Simulation summary

InGaZnO4 quenched into the amorphous state at 3 K ps⁻¹, O atom (of a hydroxyl; neighbours Ga at 2.04 Å (which has 5 O), Zn at 2.16 Å (5 O), In at 2.18 Å (6 O); H at 1.001 Å; 1.0 Å from the defect) at interstitial H (charge +1; as a hydroxyl; nearest metals Zn at 2.3 Å, Ga at 2.4 Å, Zn at 2.4 Å, In at 2.6 Å and Zn at 2.7 Å) by HSE06 ΔSCF on r2SCAN geometries (remark: a learned potential made the glass; without the cell's charged background, about 0.2 eV higher per unit of positive charge) → oxygen 1s core-level binding energy minus its mean value in the film without defects 0.84 eV
amorphous In-Ga-Zn oxide (In:Ga:Zn = 3:1:1), O atom (neighbours Zn at 1.91 Å (which has 4 O), In at 2.10 Å (6 O), In at 2.14 Å (5 O); 2.8 Å from the defect) at interstitial H (charge -1; as H on metal; nearest metals Zn at 1.7 Å, In at 1.9 Å, Zn at 2.3 Å, In at 2.7 Å and In at 3.3 Å) by LAK ΔSCF on r2SCAN geometries (remark: not checked against measurements; a learned potential made the glass; usually not the lowest form at this charge; includes a lasting rearrangement of the glass; without the cell's charged background, about 0.2 eV higher per unit of positive charge) → oxygen 1s core-level binding energy minus its mean value in the film without defects -0.82 eV
dried amorphous SiO2, with strained, exposed Si and 1.4 free OH per nm², O atom (in CH3O3S; bonded to S, and to Si of the surface) of reacted MeSO3H (split into CH3O3S (on Si) and H (on O)), coverage 0.69 per nm² by HSE06 ΔSCF on r2SCAN+rVV10 geometries (remark: not checked against measurements; one small patch, and a learned potential made the glass; the surface is metastable, as it has a lower form; other products may be lower) → ΔBE(O 1s) relative to gas-phase MeSO3H (O bonded to S) 1.01 eV
bare, unpassivated (001) surface of the monoclinic polymorph of HfO2, O atom (in O2; bonded to O, and to 2 Hf of the surface; O-O 1.40 Å, O-surface Hf 2.19 to 2.30 Å) of reacted O3 (split into O2 (on Hf) and O (on Hf and O)), coverage 0.95 per nm² by PBEsol ΔSCF on r2SCAN+rVV10 geometries (remark: not checked against measurements; the surface is metastable, as it has a lower form; other products may be lower; less sure, as electrons probably drifted into a level that the hole pulls down) → O 1s core-level shift (CLS) from O bonded to O in the free O3 molecule -3.31 eV
Ru(0001) with 1 ML of H in fcc sites, O atom (in CHOS; bonded to C) of reacted COS (turned into CHOS (with H from the slab, on Ru)), coverage 0.99 per nm² by PBEsol ΔSCF on r2SCAN+rVV10 geometries (remark: not checked against measurements; other products may be lower; a charge-transfer final state, so the main line may lie higher) → ΔBE(O 1s) vs. O bonded to C in COS(g) (adsorbate-free surface work function Φ added) -4.05 eV
amorphous In-Zn-O with In:Zn = 1:2, O atom (of those within 4 Å) whose 1s level changes most at an O vacancy holding one H (charge -1; with two electrons trapped on metals) by r2SCAN ΔSCF (remark: not checked against measurements; a learned potential made the glass; without the cell's charged background, about 0.2 eV higher per unit of positive charge; most sites may ionize in a larger cell; most sites are probably less stable than at charge +1) → mean O 1s core-level binding-energy shift over 4 sites (relative to the O mean in the defect-free film) -0.07 eV, XPS binding-energy shift of O 1s from the oxygen average in the defect-free film (lowest value among 4 sites) -0.98 eV, ΔBE(O 1s) relative to the O mean in the defect-free film (max of 4 sites) 0.36 eV
amorphous In-Ga-Zn-O (In:Ga:Zn = 1:3:2), O atom (neighbours Ga at 1.83 Å (which has 4 O), Ga at 1.88 Å (4 O), Zn at 2.02 Å (4 O)), defect-free, quenched sample 5 by LAK ΔSCF on r2SCAN geometries (remark: not checked against measurements; a learned potential made the glass) → oxygen 1s core-level binding energy minus its mean value in the film without defects -0.11 eV
amorphous SiO2 with an orthorhombic Hf0.5Zr0.5O2(100) overlayer, O atom (bonded to 3 Si at 1.80 to 1.86 Å; 4.7 Å from the defect's centre; 4.7 Å into the amorphous SiO2 from the interface) at an O vacancy (charge +2; 4.6 Å into the amorphous SiO2 from the interface) in a stack by r2SCAN ΔSCF on HSE06 geometries (remark: atoms' shifts narrowly missed their lab check; one small model of the interface; the alloy is an ordered stand-in; atoms move off their sites; not converged with the cell's size) → O 1s BE shift vs. the same atom without the defect 2.66 eV
amorphous SiO2/amorphous InGaZnO4 heterostructure, O atom (bonded to 1 H at 0.98 Å, 1 Zn at 2.09 Å and 2 In at 2.23 to 2.26 Å; bonded to the added H; 2.5 Å into the amorphous InGaZnO4 from the interface) at a Ga vacancy with added H (charge -2; 2.9 Å into the amorphous InGaZnO4 from the interface) in a stack by PBEsol ΔSCF on HSE06 geometries (remark: atoms' shifts narrowly missed their lab check; one small model of the interface; includes a wider rearrangement of the stack) → O 1s BE shift vs. the same atom without the defect 0.56 eV, initial-state part of the defect-induced O 1s BE shift (same atom, with vs. without the defect) -0.09 eV, core-hole screening contribution to the O 1s shift with respect to the same atom in the absence of the defect 0.65 eV
amorphous Ga2O3, O atom (neighbours Ga at 1.90 Å (which has 4 O), Ga at 2.00 Å (4 O), Ga at 2.12 Å (4 O), Ga at 2.14 Å (5 O); 2.28 Å from the defect) at an O vacancy (charge 0; the missing O was bonded to 3 Ga; nearest metals Ga at 1.5 Å, Ga at 1.7 Å, Ga at 2.0 Å, Ga at 2.8 Å and Ga at 3.1 Å) by LAK ΔSCF on r2SCAN geometries (remark: not checked against measurements; a learned potential made the glass) → oxygen 1s core-level binding energy minus its mean value in the film without defects 0.63 eV
amorphous In-Ga-Zn-O (In:Ga:Zn = 1:1:2), O atom (of a hydroxyl; neighbours Ga at 2.07 Å (which has 5 O), In at 2.21 Å (6 O), In at 2.46 Å (5 O); H at 0.986 Å; 0.99 Å from the defect) at interstitial H (charge -1; as a hydroxyl; nearest metals Ga at 2.5 Å, In at 2.7 Å, Ga at 2.8 Å, In at 3.0 Å and Zn at 3.1 Å) by HSE06 ΔSCF on r2SCAN geometries (remark: a learned potential made the glass; the structure isn't a minimum in HSE06; metals trap two of the electrons, and in HSE06 such forms are almost never as stable as charge +1; includes a lasting rearrangement of the glass; without the cell's charged background, about 0.2 eV higher per unit of positive charge) → oxygen 1s core-level binding energy minus its mean value in the film without defects 1.33 eV
SiO2/Si0.5Ge0.5(001) strained to Si, O atom (bonded to 2 Si at 1.61 to 1.63 Å with an angle of 167°; 1.6 Å from the defect's centre; 0.4 Å into the amorphous SiO2 from the interface) at a Si dangling bond (backed by one Ge, one O and one Si) (charge 0; spin moment 1 μB; 0.7 Å into the Si0.5Ge0.5 from the interface) in a stack by r2SCAN ΔSCF on HSE06 geometries (remark: atoms' shifts narrowly missed their lab check; one small model of the interface; the alloy is an ordered stand-in; the mean of any spin-split line) → O 1s core-electron binding energy shift (ΔCEBE), zeroed at the interior average of the amorphous SiO2 film without the defect -1.09 eV
pristine RuAl (110) facet, O atom (bonded to C; one of 2 alike) of intact adsorbed Cr(CO)6, coverage 1.00 per nm² by RPBE ΔSCF on r2SCAN+rVV10 geometries (remark: not checked against measurements; at best metastable, as a reacted form is lower; a charge-transfer final state, so the main line may lie higher) → ΔBE(O 1s) vs. O bonded to C in Cr(CO)6(g) (adsorbate-free surface work function Φ added) -3.12 eV
alpha-quartz GeO2 (P3121), F on O's site, charge -1, atom: O with 2 Ge at 1.73 to 1.86 Å, 2.7 Å from the defect by PBEsol ΔSCF on r2SCAN geometries (remark: such values missed their lab check) → O 1s core-level shift (CLS) referenced to the ideal bulk crystal -1.56 eV
amorphous Al2O3 on monolayer MoS2, O atom (bonded to 4 Al at 1.90 to 1.96 Å; 6.5 Å into the amorphous Al2O3 from the interface) in a stack by HSE06 ΔSCF on HSE06+D3(BJ) geometries (remark: atoms' shifts narrowly missed their lab check; one small model of the interface) → E_B − ⟨E_B⟩ for O 1s (average taken inside the amorphous Al2O3) 0.52 eV
β-trisilicon tetranitride, carbon–oxygen defect pair (C_{Si}–O_{i}), charge -2, atom: O with 1 C at 1.23 Å, part of the defect by r2SCAN ΔSCF (remark: such values missed their lab check) → O 1s core-level binding energy shift relative to substitutional O on the N site in charge state +1 -4.10 eV, initial-state O 1s binding-energy shift with respect to the O_N defect with charge +1 -4.03 eV, final-state component of the O 1s CLS (vs. O_N with q = +1) -0.07 eV